non-crystalline InGaZnO4 formed by cooling at 270 kelvin per picosecond, O atom (bonded to 1 In and 3 Zn; 3.61 Å from the defect) at an O vacancy (charge +2; the missing O was bonded to 1 In and 2 Zn; nearest metals Zn at 1.9 Å, Zn at 2.3 Å, In at 2.4 Å, Zn at 3.3 Å and In at 3.3 Å) / HSE06 on r2SCAN geometries (remark: such values missed their lab check; a learned potential made the glass) / ¹⁷O quadrupolar coupling constant C_Q: 2.12 MHz